DFT results

When Sm2Ti2O5S2 (I4/mmm) is calculated with PBE, the bulk elastic modulus is 129 GPa.